{"formula": "Al₂GaN₃", "sg": "Pnnm, #58", "xc": "r²SCAN", "ΔH_f [eV/atom]": -1.27}
{"formula": "CsBaP", "sg": "F-43m", "xc": "r²SCAN", "ΔH_f [eV/atom]": -0.71}